Simulation summary

| Crystal | Space group | System | Theory | Result |
|---|---|---|---|---|
| BiTe2Br4 | P-1 | I substituting for Te (site 2 of 2), 1 in 8 | r²SCAN+D3(BJ) | ΔE_sub 0.1 eV |
| silver palladium copper boride (AgPd23Cu8B4) | P4mm, tetragonal | - | r²SCAN+rVV10 | density of states within about 0.4 eV of the Fermi energy 0.483 states/eV per atom |